Calculated properties

| compound | case | functional | nearest-neighbor Sn-Ni distance (shortest) [Å] | nearest-neighbor Sn-Si distance (shortest) [Å] | Bader charge on the tin solute [e] | additional expansion perpendicular to the boundary plane vs. the clean boundary [Å] |
|---|---|---|---|---|---|---|
| substitutional Sn (Si site) at the (011) twin boundary of NiSi in the MnP structure | 1.51 solutes per nm² of boundary | r2SCAN | 2.44 | 2.79 | 0.60 | 0.14 |